First-principles data

According to rev-vdW-DF2, (HF)(NF₃) (space group P2₁) has a density ρ of 1.84 g/cm3 and a decomposition energy ΔE_d (compound minus competing phases) of 2 meV per atom.

According to r²SCAN+rVV10, Zn₃Al₂Sb₂Te₃ (space group P1) has a density ρ of 5.08 g/cm3, a decomposition energy ΔE_d (compound minus competing phases) of 46 meV per atom and a cohesive energy E_c of 2.93 eV atom⁻¹.

At the r²SCAN level, Cs₂LiH₃ (space group P4/mmm) shows a density ρ of 3.31 g/cm3, a decomposition energy ΔE_d (compound minus competing phases) of 105 meV per atom and a cohesive energy E_c of 1.89 eV atom⁻¹.

At the r²SCAN level, Pu2C3-type Y₂C₃ shows a density ρ of 5.07 g/cm3, a decomposition energy ΔE_d (compound minus competing phases) of 70 meV per atom, a cohesive energy E_c of 6.61 eV atom⁻¹ and a density of states at the Fermi level of 0.24 per eV per atom. Experiment gives it a density of 5.09 g/cm³ (Pu2C3 type, X-ray density; prepared at 70 kbar, 1300 C, X-ray diffraction).